First-principles data

compound  case  functional  remark  result
O-substituted AlSb (F-43m, 1.56% O occupancy on the Sb site, 2.7×10²⁰ cm⁻³)  periodic array of neutral dopants, at the undoped r2SCAN+rVV10 lattice, site symmetry 3m, no spin-orbit coupling  TASK on r²SCAN geometries  not checked against measurements  doped-to-undoped conduction band velocity ratio at the filling level for one electron per dopant, corrected for supercell band folding 0.88; unfolded CB spectral weight at EF assuming 1 e⁻ per dopant 69 %; site-projected CB weight on O (at the filling level for 1 electron/dopant) 0.7 %; CB weight on replaced host atom (undoped, at EF for n = N_dopant) 0.9 %
cubic SrTiO₃ (Pm-3m) with Ge/(Ge+Ti) = 3.7% (6.2×10²⁰ cm⁻³)  periodic array of neutral dopants, at the undoped r2SCAN lattice, no spin-orbit coupling  LAK on r²SCAN geometries  not checked against measurements  doped-to-undoped conduction band velocity ratio at the filling level for one electron per dopant, corrected for supercell band folding 1; unfolded CB spectral weight at EF assuming 1 e⁻ per dopant 83 %; site-projected CB weight on Ge (at the filling level for 1 electron/dopant) 0.0 %; CB weight on replaced host atom (undoped, at EF for n = N_dopant) 3.6 %